| Formula | Symmetry | Case | experimental value | Method | Result |
|---|---|---|---|---|---|
| Li4Ru6Ga2Al5 | I4/mmm | - | - | r2SCAN meta-GGA | calculated density 6.03 g/cm^3; energy relative to competing phases 31 meV atom⁻¹; energy of cohesion 4.49 eV/atom; density of states at the Fermi energy 0.65 per eV per atom |
| Ca<sub>2</sub>ThMoO<sub>4</sub>(PO<sub>4</sub>)<sub>2</sub> | I4<sub>1</sub>/amd | - | - | r2SCAN meta-GGA | calculated density 4.58 g/cm^3; energy relative to competing phases 33 meV atom⁻¹; energy of cohesion 6.16 eV/atom |
| Hf2Zr3TaC3N3 | P2/m | - | - | r2SCAN meta-GGA | calculated density 10.23 g/cm^3; energy relative to competing phases 27 meV atom⁻¹; energy of cohesion 7.71 eV/atom; density of states at the Fermi energy 0.26 per eV per atom |
| ordered Mg<sub>0.25</sub>Zn<sub>0.75</sub>O | Pmn2<sub>1</sub> | - | - | r2SCAN+rVV10 | calculated density 5.04 g/cm^3; energy relative to competing phases 30 meV atom⁻¹; energy of cohesion 4.26 eV/atom |
| magnesium bismuth iodide (Mg<sub>2</sub>BiI) | I-42d | - | - | r2SCAN+rVV10 | calculated density 4.34 g/cm^3; energy relative to competing phases 156 meV atom⁻¹; energy of cohesion 2.40 eV/atom |
| Ho2ScIr2Si3 | Cmcm | - | - | r2SCAN meta-GGA | calculated density 9.69 g/cm^3; energy relative to competing phases 35 meV atom⁻¹; density of states at the Fermi energy 0.40 per eV per atom |
| La<sub>2</sub>GeS | I4<sub>1</sub>/amd | - | - | r2SCAN meta-GGA | calculated density 5.59 g/cm^3; energy relative to competing phases -11 meV atom⁻¹; energy of cohesion 5.42 eV/atom; density of states at the Fermi energy 0.19 per eV per atom |
| yttrium bismuth oxide (YBi<sub>3</sub>O<sub>6</sub>) | R3c | - | - | r2SCAN meta-GGA | calculated density 7.85 g/cm^3; energy relative to competing phases 38 meV atom⁻¹; energy of cohesion 4.71 eV/atom |
| Pt7Si2Bi | I4/mmm | - | - | r2SCAN meta-GGA | calculated density 16.55 g/cm^3; energy relative to competing phases 44 meV atom⁻¹; energy of cohesion 5.63 eV/atom; density of states at the Fermi energy 0.28 per eV per atom |
| intermetallic HfZr<sub>2</sub>Ni<sub>2</sub> | P4/mbm | - | - | r2SCAN meta-GGA | calculated density 9.06 g/cm^3; energy relative to competing phases 63 meV atom⁻¹; energy of cohesion 5.73 eV/atom; density of states at the Fermi energy 1.01 per eV per atom |
| Li<sub>2</sub>Ga<sub>2</sub>TiGeO<sub>8</sub> | P2<sub>1</sub>2<sub>1</sub>2<sub>1</sub> | - | - | r2SCAN meta-GGA | calculated density 4.82 g/cm^3; energy relative to competing phases 38 meV atom⁻¹; energy of cohesion 5.22 eV/atom |
| B10O9N4 | P-62m | - | - | r2SCAN meta-GGA | calculated density 1.83 g/cm^3; energy relative to competing phases 22 meV atom⁻¹; energy of cohesion 6.75 eV/atom |
| barium niobium oxide (BaNb<sub>2</sub>O<sub>6</sub>) | P-31m | - | BaNb2O6 (phase not stated): density 5.44 g/cm³ | r2SCAN meta-GGA | calculated density 4.95 g/cm^3; energy relative to competing phases 16 meV atom⁻¹; energy of cohesion 6.65 eV/atom |
| vanadium fluoride (VF<sub>5</sub>) | Pnma | - | - | r2SCAN+rVV10 | calculated density 3.12 g/cm^3; energy relative to competing phases -200 meV atom⁻¹; energy of cohesion 4.51 eV/atom |
| YIr4B4 | P42/n | no spin | - | r2SCAN meta-GGA | calculated density 13.07 g/cm^3; energy of cohesion 7.00 eV/atom; density of states at the Fermi energy 0.241 per eV per atom |
| BaAcSiO<sub>3</sub>N | Pnma | - | - | SCAN | calculated density 7.17 g/cm^3 |
| lanthanum aluminum nitride (La<sub>4</sub>Al<sub>2</sub>N<sub>3</sub>) | P-3m1 | - | - | DFT (PBEsol) | calculated density 5.79 g/cm^3; energy relative to competing phases 172 meV atom⁻¹; density of states at the Fermi energy 0.36 per eV per atom |
| hafnium gallium aluminum silicide (HfGaAlSi) | I-4m2 | - | - | r2SCAN meta-GGA | calculated density 7.82 g/cm^3; energy of cohesion 4.75 eV/atom; density of states at the Fermi energy 0.24 per eV per atom |
| KHfTi2N4 | P21/m | - | - | r2SCAN meta-GGA | calculated density 6.42 g/cm^3; energy relative to competing phases 60 meV atom⁻¹; energy of cohesion 6.03 eV/atom; density of states at the Fermi energy 0.27 per eV per atom |
| Eu<sub>2</sub>B<sub>2</sub>O<sub>5</sub> | P-1 | - | - | r2SCAN meta-GGA | calculated density 5.42 g/cm^3; energy relative to competing phases 29 meV atom⁻¹; energy of cohesion 6.40 eV/atom |
| nickel osmium oxide (Ni<sub>37</sub>Os<sub>2</sub>O<sub>40</sub>) | P-1 | - | - | r2SCAN+U | calculated density 7.18 g/cm^3; energy relative to competing phases 66 meV atom⁻¹ |
| rock-salt HfC | Fm-3m | - | density 12.7 g/cm³ (ceramic, 298 K) | DFT (PBEsol) | calculated density 12.94 g/cm^3; energy relative to competing phases -69 meV atom⁻¹; density of states at the Fermi energy 0.14 per eV per atom |
| Sc<sub>3</sub>Ti<sub>4</sub>WRu<sub>4</sub>Os<sub>4</sub> | Fm-3m | - | - | r2SCAN meta-GGA | calculated density 11.47 g/cm^3; energy of cohesion 6.67 eV/atom; density of states at the Fermi energy 0.207 per eV per atom |
| Hf<sub>3</sub>SeS | P4/nmm | - | - | r2SCAN+D4 | calculated density 10.71 g/cm^3; energy relative to competing phases 71 meV atom⁻¹; density of states at the Fermi energy 0.30 per eV per atom |